Computed values

Q: What does RPBE ΔSCF on r2SCAN+rVV10 geometries give for a Cl atom (bonded to 3 Ru of the surface) of adsorbed atomic Cl on uncovered (0001) face of ruthenium (coverage 0.99 per nm²) (remark: not checked against measurements)?
A: The core-level Cl 2p3/2 binding-energy shift (relative to Cl bonded to H in gaseous HCl, after adding the adsorbate-free surface's work function) is -3.59 eV.

Task: estimate the DFT-r2SCAN result for interstitial F in nickel monosilicide in Pnma, No. 62 (most stable site, F next to 1 Si and 2 Ni, host Si displaced off the lattice sites).
Answer: Bader charge of F -0.91 e and Bader volume of F 8.9 Å³